## clean (0001) face of Al₂O₃ in the alpha phase, F atom (bonded to W; one of 4 alike) of intact adsorbed WF6, surface concentration Γ = 0.73 nm⁻²
HSE06 ΔSCF on r2SCAN+rVV10 geometries results
remark: its lab check passed, but had no case like this; partly dissociated, with a bond stretched by over 18%; at best metastable, as a reacted form is lower; a bond of the surface opens; less sure, as electrons probably drifted into a level that the hole pulls down
F 1s binding energy (referenced to the vacuum level of the adsorbate-free surface, calibrated to one measured line): 690.68 eV